AgCu₂La₂ (P4/mbm) | r2SCAN meta-GGA | bulk modulus 60 GPa
Ag₄Mg₂LaCa (R3̄m) | r2SCAN meta-GGA | bulk modulus 55 GPa
Al₄Pd₂ScY (Amm2) | r2SCAN meta-GGA | bulk modulus 106 GPa
Ga₄InAu₃Ca₂ (P4̄m2) | r2SCAN meta-GGA | bulk modulus 79 GPa
Au₂V₂Nb (I4/mmm) | r2SCAN meta-GGA | bulk modulus 147 GPa
Ta₂Zn₃O₈ (C2/c) | r2SCAN meta-GGA | bulk modulus 133 GPa
ErPdSn (Pnma) | r2SCAN meta-GGA | bulk modulus 105 GPa
Sc₅NSe₄ (I4/m) | r2SCAN meta-GGA | bulk modulus 86 GPa
PdEu₂Si₃ (P6/mmm) | r2SCAN meta-GGA | bulk modulus 77 GPa
IrCoSrSi₂ (I4̄m2) | r2SCAN meta-GGA | bulk modulus 92 GPa
In₆Ag₃Sr₂ (P6̄2m) | r2SCAN meta-GGA | bulk modulus 50 GPa
BaEuFe2O5 (P4/mmm) | r2SCAN+U | bulk modulus 141 GPa
InPd₂Zr₂ (P4/mbm) | r2SCAN meta-GGA | bulk modulus 139 GPa
Zr₅YN₆ (C2/m) | r2SCAN meta-GGA | bulk modulus 246 GPa
Ta₃PrO₉ (P2₁/m) | r2SCAN meta-GGA | bulk modulus 145 GPa
ordered AgIn₀.₅Ga₀.₅Se₂ (I4̄) | r2SCAN+rVV10 | bulk modulus 56 GPa